Calculated properties

| Compound | Case | Functional | Remark | Result |
|---|---|---|---|---|
| NH₃ adsorbate on Ir(211) precovered with ethylcyclopentadienyl at an areal density of 1.6 nm⁻² | simulation cell of 1.82 nm² in the surface plane | rev-vdW-DF2 | - | net Bader charge of the adsorbate 0.19 e; change in work function due to adsorption -0.33 eV; highest harmonic vibrational frequency of the adsorbate 3447 cm⁻¹ |
| ZrCp(NMe2)3 adsorbed on bare wurtzite ZnO(10-10) | non-dissociative adsorption, θ = 0.54 nm⁻² | r²SCAN+rVV10 | partly dissociated, with a bond stretched by over 18% | net Bader charge of the adsorbate 0.23 e; VL shift upon adsorption -0.78 eV |
| clean alpha-phase Al₂O₃(11̄02) substrate after ZrCl₄ adsorption | non-dissociative adsorption, θ = 0.82 nm⁻² | r²SCAN+rVV10 | - | net Bader charge of the adsorbate -0.30 e; VL shift upon adsorption 0.96 eV |
| CO on clean diamond(100) with an (2×1) reconstruction of unbuckled dimers | non-dissociative adsorption, θ = 0.99 nm⁻² | r²SCAN+rVV10 | a lower magnetic state wasn't used | net Bader charge of the adsorbate 0.07 e; VL shift upon adsorption 0.36 eV |